DFT results

| Compound | Symmetry | Method | Remark | Lowest Γ-point phonon frequency excluding acoustic modes (imaginary reported as negative) [cm^-1] |
|---|---|---|---|---|
| NbPdZn₂ | P4/mmm | PET-MAD-S 1.6 (machine-learned potential) | - | 110.8 |
| MnFe₃CoNi | P4mm | PBEsol | doubtful | 120.9 |
| IrRh₂Al₃ | P4/mmm | PET-MAD-S 1.6 (machine-learned potential) | - | 97.65 |
| Ca₄Zn₃In | I4/mmm | PET-OMat-S (machine-learned potential) | - | 56.36 |